Simulation summary

[PBEsol] bare Si(001) slab with the (2×1) reconstruction, band of the antisymmetric stretch of H bonded to two Si (one mode per cell) at the reacting site after the step Si2H6(g) → Si2H5* + H* (at the two atoms of one dimer (bare Si and bare Si)), slab model with a cell area of 2.4 nm² (remark: not checked against measurements; the product may have lower forms): infrared intensity I⊥ (per cell, field perpendicular to the surface plane) = 67 km/mol